r2SCAN + spin-orbit coupling predicts that conduction-band electrons in O₂Ta (I4₁/a) (remark: The undoped crystal's own electrons and holes change the coefficient by 10 μV/K or more up to 10¹⁹ per cm³ at 600 K and up to 10²⁰ at 900 K, and the second set's often at heavier doping and lower temperature too. Those values hang on the gap, and on giving electrons and holes the same relaxation time. r2SCAN usually makes a gap too narrow. HSE06 gives these bands a gap of 1.32 eV) has a max. power factor/τ (T = 300 K) of 18 ×10¹⁰ W/(m K² s), a max. power factor/τ (T = 600 K) of 31 ×10¹⁰ W/(m K² s) and a max. power factor/τ (T = 900 K) of 35 ×10¹⁰ W/(m K² s).

r2SCAN + spin-orbit coupling predicts that conduction-band electrons in Ge₂O₇Ta₂ (Cmc2₁) has a thermopower at 600 K for a doping level of 1e+18 cm⁻³ of -599 μV/K, a thermopower at 600 K for a doping level of 1e+19 cm⁻³ of -401 μV/K, a thermopower at 600 K for a doping level of 1e+20 cm⁻³ of -210 μV/K and a thermopower at 600 K for a doping level of 1e+21 cm⁻³ of -75 μV/K.